DFT results

Q: What does MEAM (force field) give for Mn$_3$Co in I4/mmm?
A: The G$_{VRH}$ is 46.37 GPa, the polycrystalline Young's modulus (Hill) is 126.5 GPa, the elastic tensor component C$_{11}$ is 190.9 GPa, the elastic tensor component C$_{12}$ is 138.9 GPa, the elastic tensor component C$_{13}$ is 135.9 GPa and the elastic tensor component C$_{33}$ is 193.4 GPa.

Task: estimate the r²SCAN+rVV10 result for Ti substituting for Si in 1T-SiTe2 in P-3m1 (1 in 9).
Answer: electronic DOS in a window of about ±0.4 eV centered on the Fermi energy 0.421 states/eV per atom